Calculated properties

fcc Cu symmetric tilt Σ5 (310)/[001] GB with As solute, one impurity atom per 0.81 nm²; RPBE (remark: the same calculation in r2SCAN missed its lab check); min E$_{seg}$ vs. substitutional solute in bulk Cu (E$_{seg}$ < 0: segregation favored) -0.52 eV